| Formula | Symmetry | Case | Functional | Remark | Substitution energy [eV] |
|---|---|---|---|---|---|
| ordered In$_{0.75}$Al$_{0.25}$P | P-42m | Pb$_\text{Al}$, -2.4% (001) epitaxial strain, dopant fraction 1/4 | r2SCAN+rVV10 | - | 2.7 |
| C$_3$Ge$_2$Sn | Cc | B$_\text{C}$ (site 2 of 3), 1 out of 18 | PBE | doubtful: it includes the strain energy of another functional's geometry | 0.5 |
| Hg$_3$SeTe$_2$ | P3m1 | I$_\text{Se}$, 1 out of 4 | PET-OMat-S (machine-learned potential) | - | -0.3 |
| CaIr$_3$O$_8$Sr | R3m | F$_\text{O}$ (site 3 of 4), 1 out of 16 | r2SCAN | doubtful: it includes the strain energy of another functional's geometry | -0.8 |
| Fe$_3$O$_4$ | Fd-3m | Mn$_\text{Fe}$ (4-fold site), 1 out of 12 | PBEsol | not the ground state | -0.7 |
| Sc2GaN3 | I4/mmm | Cd substituting for Ga, 1 in 5 | vdW-DF-cx | doubtful: it includes the strain energy of another functional's geometry | 1.9 |
| AlGaPSb | R3m | Mg$_\text{Al}$, 1 out of 7 | PET-OMat-S (machine-learned potential) | - | 0.6 |
| ZrSnS2Se2 | Pm | As substituting for Se (next to 2 Sn and 1 Zr), 1 in 8 | PBE | doubtful: it includes the strain energy of another functional's geometry | 1.4 |
| ordered Cd$_{0.5}$Hg$_{0.5}$S | P3m1 | Cl$_\text{S}$ (next to 1 Cd and 3 Hg), 1 out of 18 | PBEsol | - | -0.2 |
| ordered Sn$_{0.25}$Si$_{0.25}$Ge$_{0.5}$ | P3m1 | Sc$_\text{Sn}$, 1 out of 9 | LDA | doubtful | 0.8 |
| MoSe$_4$V | P-6m2 | Bi$_\text{Mo}$, 1 out of 4 | PBEsol | doubtful: it includes the strain energy of another functional's geometry | 5.0 |
| Ga3AlAs4 | I222 | Sn substituting for Al, under +0.5% of biaxial strain in the (100) plane, 1 in 4 | PET-OMAD-S (machine-learned potential) | - | 0.9 |
| MgCu4Sn | F-43m | Pb substituting for Sn, 1 in 4 | PET-OMAD-S (machine-learned potential) | - | 0.8 |
| Al$_4$SSe$_2$Te | P3m1 | Zn$_\text{Al}$ (site 4 of 4), biaxially strained by +0.75% in the ordered crystal's own (0001) plane, 1 out of 16 | MACE-MPA-0+D3(BJ) (machine-learned potential) | - | 0.5 |
| GaSe | - | Si$_\text{Ga}$ in a sheet, 1 out of 18 | PBEsol | - | 1.7 |
| rocksalt MgSe | - | As$_\text{Se}$, 1 out of 16 | PET-MAD-S 1.6 (machine-learned potential) | - | 2.6 |